Simulation summary

formula; system; method; remark; EB(C 1s) (adsorbate-free surface E_vac = 0, calibrated to one experimental line) [eV]
α-cristobalite SiO₂(101) surface with 4.9 single silanol groups per nm²; "C atom (in C16H41N4Nb; bonded to N and 3 C) of reacted Nb(NtBu)(NEt2)3 (turned into C16H41N4Nb (with H2 from the slab, on O)), adsorbed at an areal density of 0.61/nm²"; HSE06 ΔSCF on r²SCAN+rVV10 geometries; "its lab check passed, but had no case like this; other products may be lower"; 291.71